Simulation summary

[DFT-PBEsol] Hf4PtCo (P4/mmm) (remark: without LO-TO splitting): highest optical phonon frequency at Γ = 176 1/cm
[PET-OMat-S (machine-learned potential)] BaFe2C2 (I4/mmm) (remark: without LO-TO splitting): highest optical phonon frequency at Γ = 602 1/cm
[hybrid DFT (HSE06)] SrCo2In2 (I4/mmm) (remark: without LO-TO splitting): highest optical phonon frequency at Γ = 297 1/cm
[DFT-PBEsol] TaV4Mo3 (P4/mmm) (remark: without LO-TO splitting): highest optical phonon frequency at Γ = 300 1/cm
[DFT (r2SCAN)] Zr2Mo3Ir (R-3m), +4.5% shear, axes [11-20] and [1-100] (remark: without LO-TO splitting): highest optical phonon frequency at Γ = 298 1/cm
[DFT (r2SCAN)] chalcopyrite CuBSe2, uniaxial strain ε = +3% along [110] (remark: without LO-TO splitting): highest optical phonon frequency at Γ = 583 1/cm
[DFT-PBEsol] CoPt8 (I4/mmm), biaxially strained by +1.5% in the (001) plane, cell otherwise fixed (remark: without LO-TO splitting): highest optical phonon frequency at Γ = 171 1/cm
[SevenNet-l3i5 (machine-learned potential)] ordered In0.75Al0.25As0.5Sb0.5 (Cmm2), uniaxial strain ∥ [010]: +1%, transverse dimensions constant (remark: without LO-TO splitting): highest optical phonon frequency at Γ = 305 1/cm
[DFT-PBEsol] Al2NP (P3m1), +1.6% biaxial strain in the (11-20) plane, other dimensions held (remark: without LO-TO splitting): highest optical phonon frequency at Γ = 617 1/cm
[PET-OMat-S+D3(BJ) (machine-learned potential)] ordered Hf0.5Zr0.5S1.5Se0.5 (Pm) (remark: without LO-TO splitting): highest optical phonon frequency at Γ = 319 1/cm
[r2SCAN+D3(BJ)-ATM] TlGaCl2F4 (C2/m) (remark: without LO-TO splitting): highest optical phonon frequency at Γ = 519 1/cm
[MACE-MPA-0 (machine-learned potential)] K2SnH6 (Fm-3m) (remark: without LO-TO splitting): highest optical phonon frequency at Γ = 1429 1/cm
[DFT (LDA)] NbRuRhGa (F-43m) (remark: without LO-TO splitting): highest optical phonon frequency at Γ = 193 1/cm
[rVV10] Zr2S3Te (P3m1), -0.5% biaxial strain in the (0001) plane (remark: without LO-TO splitting): highest optical phonon frequency at Γ = 318 1/cm
[DFT-PBEsol] Zn3PI3 (Pm), uniaxial strain ε = -2.4% along [100] (remark: without LO-TO splitting): highest optical phonon frequency at Γ = 385 1/cm
[DFT (r2SCAN)] NiAs-type PtSn (remark: without LO-TO splitting): highest optical phonon frequency at Γ = 187 1/cm
[SOGGA11] Tl3TaSe4 (thallium tantalum selenide) (I-43m), at the lattice parameters of Tl3TaS4 (remark: without LO-TO splitting): highest optical phonon frequency at Γ = 276 1/cm
[DFT (r2SCAN)] AgSb3S6 (C2/m) (remark: without LO-TO splitting): highest optical phonon frequency at Γ = 323 1/cm
[PET-OMat-S (machine-learned potential)] MgPb2Sn2Se5 (R3m), at the lattice parameters of MgCd2Sn2Se5 (remark: without LO-TO splitting): highest optical phonon frequency at Γ = 250 1/cm
[hybrid DFT (HSE06)] V7Cr (I4/mmm) (remark: without LO-TO splitting): highest optical phonon frequency at Γ = 284 1/cm
[r2SCAN+D3(BJ)] HfSe2Cl2 (P-1) (remark: without LO-TO splitting): highest optical phonon frequency at Γ = 320 1/cm
[DFT-PBEsol] ordered Cd0.25Hg0.25Zn0.5Te (Cm) (remark: without LO-TO splitting): highest optical phonon frequency at Γ = 180 1/cm
[hybrid DFT (HSE06)] YV2Ga2 (I4/mmm) (remark: without LO-TO splitting): highest optical phonon frequency at Γ = 272 1/cm
[DFT-PBEsol] AlB2-type MgB2 (P6/mmm), +3% shear strain between [1-100] and [11-20] (remark: without LO-TO splitting): highest optical phonon frequency at Γ = 691 1/cm